Crystal; System; Theory; Remark; Initial-state O 1s binding-energy shift (relative to its element's mean in the defect-free film) [eV]; Initial-state O 1s binding-energy shift (relative to the same atom without the defect) [eV]
InGaZnO4 in a low-density amorphous state at 4.75 g/cm³; "O atom (bonded to 1 Ga and 2 Zn; 2.93 Å from the defect) at an O vacancy (charge +2; the missing O was bonded to 2 In and 1 Ga; nearest metals In at 2.1 Å, In at 2.3 Å, Ga at 2.7 Å, Ga at 3.3 Å and Ga at 3.9 Å)"; DFT (r2SCAN); "not checked against measurements; a learned potential made the glass; without the cell's charged background, about 0.2 eV higher per unit of positive charge; with the core hole its sign may differ"; -0.21; -0.04